DFT results

RbMnTiCl6 (C2/c, No. 15) by r²SCAN+U+rVV10 => V_zz at the Rb nucleus -2.82 ×10²¹ V/m², (V_xx − V_yy)/V_zz at the Rb site 0.16, Rb NQCC (absolute value) 9.09 MHz, frequency of the uppermost Rb NQR line 4.56 MHz, V_zz at the Mn nucleus 0.49 ×10²¹ V/m², (V_xx − V_yy)/V_zz at the Mn site 0.64
LaY2Sn (Cmcm, No. 63) by r2SCAN => V_zz at the La nucleus -0.33 ×10²¹ V/m², (V_xx − V_yy)/V_zz at the La site 0.46, La NQCC (absolute value) 1.66 MHz, frequency of the uppermost La NQR line 0.347 MHz, V_zz at the Sn nucleus 2.62 ×10²¹ V/m², (V_xx − V_yy)/V_zz at the Sn site 0.61
Li2CaZrS4 (P2/m, No. 10) by r2SCAN => V_zz at the Ca nucleus 0.98 ×10²¹ V/m², (V_xx − V_yy)/V_zz at the Ca site 0.73, Ca NQCC (absolute value) 0.966 MHz, frequency of the uppermost Ca NQR line 0.195 MHz, V_zz at the Zr nucleus -7.19 ×10²¹ V/m², (V_xx − V_yy)/V_zz at the Zr site 0.12
BaAgNbS4 (P21/m, No. 11) by r²SCAN+rVV10 => V_zz at the Nb nucleus -5.78 ×10²¹ V/m², (V_xx − V_yy)/V_zz at the Nb site 0.17, Nb NQCC (absolute value) 44.7 MHz, frequency of the uppermost Nb NQR line 7.44 MHz
BaZr(BO3)2 (R-3) by r2SCAN => V_zz at the O nucleus -5.38 ×10²¹ V/m², (V_xx − V_yy)/V_zz at the O site 0.93, O NQCC (absolute value) 3.33 MHz, frequency of the uppermost O NQR line 0.892 MHz
BaCaAu4Sn2 (R-3m) by r2SCAN => V_zz at the Ba nucleus -1.76 ×10²¹ V/m², (V_xx − V_yy)/V_zz at the Ba site 0.00, Ba NQCC (absolute value) 10.1 MHz, frequency of the uppermost Ba NQR line 5.03 MHz, V_zz at the Ca nucleus 0.64 ×10²¹ V/m², (V_xx − V_yy)/V_zz at the Ca site 0.00
La3Sb2Se (Immm, No. 71) by r²SCAN+rVV10 => V_zz at the Sb nucleus -0.62 ×10²¹ V/m², (V_xx − V_yy)/V_zz at the Sb site 0.31, Sb NQCC (absolute value) 8.14 MHz, frequency of the uppermost Sb NQR line 2.40 MHz, V_zz at the Se nucleus -1.49 ×10²¹ V/m², (V_xx − V_yy)/V_zz at the Se site 0.17
C11H13BrO3 (C2, No. 5) by r²SCAN+rVV10 => V_zz at the Br nucleus 72.8 ×10²¹ V/m², (V_xx − V_yy)/V_zz at the Br site 0.09, Br NQCC (absolute value) 543 MHz, frequency of the uppermost Br NQR line 272 MHz
Mg2Ir2Si (P4/mbm, No. 127) by r2SCAN => V_zz at the Mg nucleus 2.17 ×10²¹ V/m², (V_xx − V_yy)/V_zz at the Mg site 0.39, Mg NQCC (absolute value) 10.4 MHz, frequency of the uppermost Mg NQR line 3.04 MHz, V_zz at the Si nucleus 7.80 ×10²¹ V/m², (V_xx − V_yy)/V_zz at the Si site 0.00
Rb2AgHgBr5 (Cmc21, No. 36) by r²SCAN+rVV10 => V_zz at the Ag nucleus 7.04 ×10²¹ V/m², (V_xx − V_yy)/V_zz at the Ag site 0.40
Mn4InC2As (P-6m2) by r2SCAN => V_zz at the As nucleus -9.75 ×10²¹ V/m², (V_xx − V_yy)/V_zz at the As site 0.00, As NQCC (absolute value) 73.3 MHz, frequency of the uppermost As NQR line 36.7 MHz
Pd4Cu2Au5 (C2/m, No. 12) by r2SCAN => V_zz at the Cu nucleus -0.97 ×10²¹ V/m², (V_xx − V_yy)/V_zz at the Cu site 0.63, Cu NQCC (absolute value) 5.15 MHz, frequency of the uppermost Cu NQR line 2.74 MHz